Computed values

Crystal & Symmetry & Functional & E$_f$ [eV atom⁻¹] \\
\hline
Ga$_2$In$_4$P$_3$As$_3$ & Cm & PBEsol & -0.22 \\